First-principles data

TaNbNi2Al4 (Cm), (010) surface, 5.6 Å film by PBEsol -> surface energy 2.07 J/m2
beta-ITe (C2/m, monoclinic), neutral I antisite on the Te site (3-fold site), 24-atom simulation cell by r2SCAN+D3(BJ) -> calculated widest gap near the Fermi level 0.713 eV, calculated gap between filled and empty levels 0.000 eV [lab value: undoped ITe (β, C2/m): band gap 0.78 eV (single crystal, thermal gap from conductivity, electrical conductivity vs temperature)]